DFT results

Within LAK, the Ge2STe (100) surface (P21/m) (17.3 Å thin film) (remark: doubtful: it includes the strain energy of another functional's geometry) is found to have a surface energy of 0.0 J/m2.

A neutral As antisite on the In site (As(In)) (site 5 of 6) in In6GaAs5Sb2 (Cm) (42-atom host supercell, chemical potentials taken from the elemental phases) was studied in PET-OMat-S (machine-learned potential), where its defect formation energy equals 1.4 eV.

Within PBEsol+DMFT, NbFeCo4 (F-43m) is found to have a largest lasting moment of a d shell in the paramagnet of 2.366 μB and a largest instantaneous moment of a d shell of 2.645 μB.

the Ti2ZrMoC4 (11-20) surface (R3m) (7.8 Å thin film) was studied in r2SCAN+D3(BJ), where its calculated band gap equals 0.0 eV.